Simulation summary

crystal & system & functional & CBM depth below vacuum [eV] \\
\hline
HfZrS4 & sheet, +1.5% biaxial strain in its plane & MS2 & 5.11 \\